DFT results

DFT-PBEsol predicts that Pb substituting for Cd in CdCN2 (space group R-3m) (1 in 13) has an energy of substitution of 0.37 eV.